First-principles data

vdW-DF run on monoclinic PtRu6 in C2/m, (100) slab, d_slab = 4.4 Å finished: WF = 4.36 eV
DFT (PBEsol) run on BaSr2FeO5, (010) film, about 12 Å thick (on the ordered crystal's own axes), with Se for the outermost O (remark: doubtful) finished: WF = 4.15 eV
hybrid DFT (HSE06) run on hexagonal Cu3Co2Ti3 in P-62m, (10-10) slab, d_slab = 16.8 Å finished: WF = 3.90 eV
HSE03 run on hexagonal Fe3As in P63/mmc, (10-10) slab, d_slab = 8.7 Å (remark: doubtful) finished: WF = 4.58 eV
hybrid DFT (HSE06) run on Ni2CuSb in Fm-3m, (110) surface, 10.4 Å film finished: WF = 4.70 eV
r2SCAN+rVV10 run on tetragonal Ga2Ni5Sb in I4/mmm, (100) slab, d_slab = 9.3 Å finished: WF = 4.80 eV
HSE03+SOC run on NiCaSi2, thin (11-20)-oriented layer, ca. 8 Å thick, in the ordered crystal's own setting, outermost Ca sites occupied by Sr finished: WF = 3.39 eV
hybrid DFT (HSE06) run on Cu2RhSc3, thin (10-10)-oriented layer, thickness ≈ 8 Å, indexed as {211} in the underlying cubic cell finished: WF = 3.41 eV
DFT (LDA) run on hexagonal InZr3 in P63/mmc, (0001) slab, d_slab = 10.3 Å finished: WF = 4.35 eV
DFT (PBEsol) run on orthorhombic Al2CuPd6 in Fmmm, (100) slab, d_slab = 4.0 Å finished: WF = 5.10 eV
optB88-vdW run on Sr2Ca2Mg in I4/mmm, (110) surface, 8.8 Å film finished: WF = 2.66 eV
DFT (r2SCAN) run on GdAgSi in P-62m, (10-10) surface, 12.1 Å film (remark: doubtful: the k-mesh, or the interpolation on it, may be too coarse) finished: WF = 2.82 eV
DFT (PBEsol) run on tetragonal In3Te in P4/mmm, (110) slab, d_slab = 13.9 Å finished: WF = 4.08 eV
DFT (r2SCAN) run on SrMgGa4 in P-6m2, (11-20) surface, 6.6 Å film finished: WF = 3.38 eV
DFT (PBEsol) run on rhombohedral CrTiC in R3m, (11-20) slab, d_slab = 7.4 Å finished: WF = 3.40 eV
SG4 run on tetragonal IrHf2 in I4/mmm, (100) slab, d_slab = 8.1 Å finished: WF = 3.77 eV
DFT (r2SCAN) run on monoclinic Ag5Pt2 in C2/m, (001) slab, d_slab = 12.4 Å finished: WF = 4.13 eV
DFT (PBEsol) run on tetragonal CoMo4Ta5 in P4/mmm, (110) slab, d_slab = 4.5 Å finished: WF = 4.61 eV
DFT (r2SCAN) run on CoNi2Al2 in I4/mmm, (001) surface, 7.2 Å film finished: WF = 4.72 eV
hybrid DFT (HSE06) run on Nb3Si2 in P4/mbm, (100) surface, 10.1 Å film finished: WF = 4.25 eV
optB88-vdW run on monoclinic Pd7V5 in C2/m, (110) slab, d_slab = 10.3 Å finished: WF = 4.75 eV
DFT (LDA) run on Cu2LaMg, thin (10-10)-oriented layer, ~8 Å thick, outermost Cu replaced by Ag finished: WF = 3.58 eV
LDA+SOC run on tetragonal IrMgGe in P4/nmm, (100) slab, d_slab = 12.2 Å finished: WF = 4.48 eV
BLYP run on CuSrAs, thin (11-20)-oriented layer, ca. 8 Å thick, in the ordered crystal's own setting, outermost As sites occupied by Bi (remark: doubtful) finished: WF = 2.70 eV
HSE12s run on PtPd5GeSi2 in Amm2, (010) surface, 16.7 Å film finished: WF = 4.66 eV
hybrid DFT (HSE06) run on Pt7Rh3, thin (100)-oriented layer, thickness ≈ 14 Å, indexed as {110} in the underlying cubic cell finished: WF = 4.84 eV
hybrid DFT (HSE06) run on tetragonal PtCuSrGe2 in I-4m2, (100) slab, d_slab = 10.7 Å finished: WF = 3.78 eV
DFT (r2SCAN) run on tetragonal PtTa in P4/mmm, (101) slab, d_slab = 4.6 Å finished: WF = 4.74 eV
MGGAC run on YAuCuIn, (110) film, about 10 Å thick finished: WF = 3.86 eV
DFT (PBEsol) run on Mg2In7 in P-31m, (0001) surface, 14.6 Å film (remark: doubtful: the k-mesh, or the interpolation on it, may be too coarse) finished: WF = 4.11 eV
DFT (PBEsol) run on Ru5Cr8, thin (10-11)-oriented layer, ~8 Å thick, outermost Cr replaced by Fe finished: WF = 4.62 eV
hybrid DFT (HSE06) run on tetragonal PdPt5 in P4/mmm, (110) slab, d_slab = 3.9 Å finished: WF = 5.75 eV